Calculated properties

Compound	Symmetry	Functional	net magnetic moment μ [μB/atom]
Cu3GaHfSe4	P-43m	DFT-r2SCAN	0.00